{"formula": "slab of Si(111) whose top-layer atoms are each capped with one H", "case": "etch step (*Si)SiH2(OH) + HCl(g) → *SiH + SiH2Cl(OH)(g) (HCl breaking the last Si-Si back bond), simulation cell of 1.15 nm²", "xc": "RPBE//r²SCAN+rVV10", "remark": "r2SCAN+rVV10 missed its lab check on barriers", "forward barrier from the adsorbed state [eV]": 1.61, "transition-state energy relative to the separated reactants [eV]": 1.56, "backward activation energy Ea,b (adsorbed products as reference) [eV]": 2.41}
{"formula": "a-Al2O3 slab with 7.2 surface OH per nm²", "case": "reaction [C6H6N]* + Mo(C6H6)2 → [C6H6N]Mo(C6H6)* + C6H6 at a full inhibitor layer of aniline (bound by aniline + OH* → C6H6N* + H2O; 4.5 per nm²), less one molecule per cell,, A = 1.11 nm² per cell", "xc": "rev-vdW-DF2//r²SCAN+rVV10", "remark": "not checked against measurements; from a constrained structure, not a true saddle; one patch of a glass that a learned potential made; the slab has a lower form; the true top may be higher", "activation energy Ea referenced to the adsorbed state [eV]": 2.53}
{"formula": "NiCl2 (10-14)", "case": "ligand transfer Cl* + Zn(C2H5)2 → C2H5* + ZnCl(C2H5), which hands C2H5 to a top Ni atom (originally bonded to 5 Cl), surface area of 1.44 nm² per cell", "xc": "r²SCAN+rVV10", "remark": "this method missed its lab check on barriers; a lower path may exist; a spin crossing wasn't calculated; its electronic state is in doubt; the saddle may be that of another motion", "activation energy Ea, referenced to the adsorbed state [eV]": 1.34, "transition-state energy relative to the separated reactants [eV]": 0.41, "reverse activation barrier relative to an intermediate [eV]": 0.74, "effective activation energy Ea,eff (largest uphill climb from any state to a later one, desorption included) [eV]": 1.65}
{"formula": "a-HfAl2O5", "case": "reaction Al-O + NH3 → Al-NH2 + H-O of one molecule with one Al-O bond, at a representative 1.79 Å Al–O bond, with the attacked Al coordinated by 4 O, and the leaving O by 1 Al and 2 Hf at 120° and 128° to that bond", "xc": "r²SCAN+rVV10", "remark": "barely checked against measurements; a learned potential made the glass; other bonds change too; probably about 0.2 eV too low, to judge by coupled cluster on molecules; the search is unsure in glasses with a metal; includes the molecule's move from another atom, where it may react more easily; the attacked bond doesn't fully break; a higher saddle may lie on the way", "barrier height from the molecule's lowest-energy configuration adjacent to the bond [eV]": 2.58}
{"formula": "amorphous Si3N4 with 4.3 × 10¹⁴ F/cm² and 4.3 × 10¹⁴ NH/cm²", "case": "etch step (*N)2SiF2 + HF(g) + NH3(g) → (*N)SiF3 + *NH + NH3(g) (HF breaking the Si-N back bond, with NH3 as the proton's relay; once the site has reacted with 1 HF), attack on the 1.72 Å bond of the Si with pre-reaction bonds to F (1.58, 1.58 Å) and N (1.72, 1.74 Å), in a cell of 1.16 nm²", "xc": "HSE06-D3(BJ)//r²SCAN+rVV10", "remark": "r2SCAN+rVV10 missed its lab check on barriers; a higher saddle may lie on the way; a lower adsorbed state, with the proton already passed, may exist; its edge-sharing tetrahedra may be unusually reactive; one patch of a glass that a learned potential made; one site of one small amorphous model; the surface is metastable, as it has a lower form", "forward barrier from the adsorbed state [eV]": 0.87}
{"formula": "hydroxylated β-Ga2O3(010) surface (5.8 terminal OH nm⁻², 5.8 bridging OH nm⁻²)", "case": "reaction O-H* + O-GaEt2* → (O)2GaEt* + C2H6 (later ligand exchange; following O-H* + GaEt3 → O-GaEt2* + C2H6; the grafted Ga is bonded to one O and one OH of the surface), A = 1.37 nm² per surface cell", "xc": "r²SCAN+rVV10", "remark": "this method missed its lab check on barriers", "energy barrier [eV]": 0.67, "energy barrier of the reverse surface reaction, from adsorbed products [eV]": 1.25}
{"formula": "hydroxylated α-cristobalite SiO2(101) with 4.9 single silanols per nm²", "case": "reaction O-MoOCl3* + H2O + H2O → O-MoOCl2(OH)* + HCl + H2O (co-reactant's ligand exchange; following O-H* + MoOCl4 → O-MoOCl3* + HCl; the grafted Mo is bonded to one O of the surface), A = 1.63 nm² per surface cell", "xc": "ωB97M-V//r²SCAN+rVV10", "remark": "r2SCAN+rVV10 missed its lab check on barriers; a lower path may exist; no saddle was found", "Ea (relative to the adsorbed state) [eV]": 1.57}
{"formula": "hydrogen-terminated Si(001)-2×1 surface with one germanium atom just beneath the reaction site", "case": "reaction Si2H6(g) + H* → SiH3* + SiH4(g) (exchange with a surface group; the molecule's Si atom gives one of its own H atoms to the leaving group, and takes the surface's) at a surface Si atom, A = 2.36 nm² per surface cell", "xc": "r²SCAN+rVV10", "remark": "not checked against measurements", "Ea (relative to the adsorbed state) [eV]": 1.86, "transition-state energy relative to the separated reactants [eV]": 1.52, "energy barrier of the reverse surface reaction, from adsorbed products [eV]": 1.95, "maximum uphill energy along the full pathway through desorption, from any state to any later one [eV]": 1.86}
{"formula": "(0001) face of 4H-SiC with one hydrogen atom bonded to every surface silicon atom", "case": "etch step (*C)3SiH + H(g) → (*C)2SiH2 + *C• (H• breaking the Si-C back bond, from the Si side), simulation cell of 0.98 nm²", "xc": "r²SCAN+rVV10", "remark": "this method missed its lab check on barriers; a lower path may exist; on the hexagonally stacked one of this polytype's two terraces; semilocal DFT tends to lower or remove radicals' barriers", "forward barrier from the adsorbed state [eV]": 0.52, "transition-state energy relative to the separated reactants [eV]": 0.46, "reverse activation energy [eV]": 0.04, "overall activation barrier ΔE‡ (largest uphill difference between any state and a subsequent one) [eV]": 0.52}
{"formula": "Mo(110) (clean surface)", "case": "reaction Mo(PhEt)2 → Mo(PhEt)* + PhEt* (Mo(PhEt)2 = bis(ethylbenzene)molybdenum) at a full inhibitor layer of pyridine (bound by pyridine → C5H4N* + ½ H2; 4.6 per nm²), less one molecule per cell,, A = 1.54 nm² per cell", "xc": "optB88-vdW//r²SCAN+rVV10", "remark": "not checked against measurements; from a constrained structure, not a true saddle", "activation energy Ea referenced to the adsorbed state [eV]": 5.48}
{"formula": "(111) face of germanium capped with chlorine atoms", "case": "reaction H(g) + Cl* → HCl(g) (abstraction by a radical) at a surface Ge atom, A = 1.25 nm² per surface cell", "xc": "HSE06-D3(BJ)//r²SCAN+rVV10 with a CCSD(T) cluster correction", "remark": "r2SCAN+rVV10 missed its lab check on barriers", "Ea (relative to the adsorbed state) [eV]": 0.21, "transition-state energy relative to the separated reactants [eV]": 0.20, "energy barrier of the reverse surface reaction, from adsorbed products [eV]": 1.29, "maximum uphill energy along the full pathway through desorption, from any state to any later one [eV]": 0.21}
{"formula": "clean tetragonal SrTiO3(001) with SrO as the outermost layer", "case": "etch step *Sr + *OH + HBr(g) → *Sr-Br + H2O(g) (HBr turning OH into H2O, with its Br going to Sr; once the site has reacted with 1 HBr), surface area of 1.21 nm² per cell", "xc": "RPBE//r²SCAN+rVV10", "remark": "not checked against measurements; a barrierless path may exist; a higher saddle may lie on the way; no saddle was found", "ETS − EIS [eV]": 0.60}